Q: What does HSE06 give for Ru2Ba5O10 (P63/mmc)?
A: The calculated least direct gap is 2.34 eV.

Q: What does HSE06 give for ScAsTe (Pnma)?
A: The calculated least direct gap is 0.58 eV.

Q: What does HSE06 give for Sr4BaO5 (C2/m)?
A: The calculated least direct gap is 4.43 eV.

Task: estimate the HSE06 result for Ti2Sr2BaO7 (I4/mmm).
Answer: calculated least direct gap 3.55 eV

Task: estimate the HSE06 result for SrTe2 (I4/mcm).
Answer: calculated least direct gap 2.05 eV

Q: What does HSE06 give for Sn2TiO6 (P42/mnm)?
A: The calculated least direct gap is 3.54 eV.

Task: estimate the HSE06 result for ScHBr2 (Immm).
Answer: calculated least direct gap 3.61 eV

Task: estimate the HSE06 result for SrAg3F6 (Cmmm).
Answer: calculated least direct gap 2.10 eV, calculated band gap with spin-orbit coupling 2.07 eV, density 4.97 g/cm³ and energy above competing phases 28 meV/atom

Task: estimate the HSE06 result for Al2Ca3Ge3O12 garnet.
Answer: calculated least direct gap 5.68 eV
As measured, it has an optical gap of 6.0 eV (garnet, approximate, absorption edge near 210 nm, diffuse reflectance).

Task: estimate the HSE06 result for CrMgO4 (Cmcm).
Answer: calculated least direct gap 3.87 eV

Q: What does r²SCAN give for V4Cs2O9 (I-42d)?
A: The calculated least direct gap is 1.64 eV.

Q: What does HSE06 give for Cd2Ge2Sb3P (C2)?
A: The calculated least direct gap is 0.44 eV and the calculated band gap with spin-orbit coupling is 0.32 eV.

Task: estimate the HSE06 result for Ba3Y2O5F2 (I4/mmm).
Answer: calculated least direct gap 5.22 eV

Q: What does HSE06 give for PaYO4 (I41/amd)?
A: The calculated least direct gap is 4.70 eV.

Q: What does HSE06 give for MgCaB2O5 (P21/c)?
A: The calculated least direct gap is 7.36 eV.

Q: What does HSE06 give for Cs2KCO3F (C2)?
A: The calculated least direct gap is 5.36 eV.

Task: estimate the r2SCAN+U result for VMnLiO4 (Cmcm).
Answer: calculated least direct gap 2.58 eV

Task: estimate the HSE06 result for RhBO3 (R-3c).
Answer: calculated least direct gap 3.23 eV

Task: estimate the HSE06 result for HfSiO4 (I41/amd).
Answer: calculated least direct gap 7.63 eV

Q: What does HSE06 give for Cd3Mg2TeS4 (I-4m2)?
A: The calculated least direct gap is 1.87 eV and the calculated band gap with spin-orbit coupling is 1.63 eV.

Q: What does HSE06 give for high-BaSi2O5?
A: The calculated least direct gap is 6.57 eV.

Q: What does HSE06 give for Zn2CdMgS4 (I-42m)?
A: The calculated least direct gap is 3.21 eV.

Task: estimate the HSE06 result for LiBaSb (P63/mmc).
Answer: calculated least direct gap 1.46 eV

Q: What does HSE06 give for Ga2MgPbN4 (I-42m)?
A: The calculated least direct gap is 1.59 eV.